DFT-r2SCAN run on Mg at the Σ5 (001) twist grain boundary in bcc Mo, one solute atom per 0.99 nm² (remark: not checked against measurements) finished: free-surface segregation energy, ΔE_seg^FS, relative to substitutional solute in bulk Mo, with the solute where cleavage leaves it (negative = segregation favored) = -1.67 eV